DFT results

Calculations on scheelite-type BiAsO4 with r2SCAN with spin-orbit coupling yield a r2SCAN spin splitting at the valence band maximum of 0.000 meV, a Rashba parameter at the VBM (r2SCAN) of 0.00 eV Å, a CBM spin splitting (r2SCAN) of 0.000 meV, a Rashba parameter at the conduction band minimum (r2SCAN) of 0.00 eV Å and a valley splitting at the valence band maximum (r2SCAN) of 0.000 meV. Calculations on TlLaOF2 in P4/nmm with r2SCAN with spin-orbit coupling yield a r2SCAN spin splitting at the valence band maximum of 0.000 meV, a Rashba parameter at the VBM (r2SCAN) of 0.00 eV Å, a CBM spin splitting (r2SCAN) of 0.000 meV, a Rashba parameter at the conduction band minimum (r2SCAN) of 0.00 eV Å and a valley splitting at the valence band maximum (r2SCAN) of 0.000 meV. With r2SCAN with spin-orbit coupling, we obtain for TaOAt2 in #12 a r2SCAN spin splitting at the valence band maximum of 0.000 meV, a Rashba parameter at the VBM (r2SCAN) of 0.00 eV Å, a CBM spin splitting (r2SCAN) of 0.000 meV, a Rashba parameter at the conduction band minimum (r2SCAN) of 0.00 eV Å and a valley splitting at the valence band maximum (r2SCAN) of 0.000 meV. With r2SCAN with spin-orbit coupling, we obtain for PbHfO3 in R3c a r2SCAN spin splitting at the valence band maximum of 10 meV, a Rashba parameter at the VBM (r2SCAN) of 0.25 eV Å, a proportion of spin along one axis at the top of the valence band (r2SCAN meta-GGA) of 85 %, a r²SCAN-calculated overall uniaxial share of spin polarisation at the valence band edge of 50 % and a CBM spin splitting (r2SCAN) of 15 meV.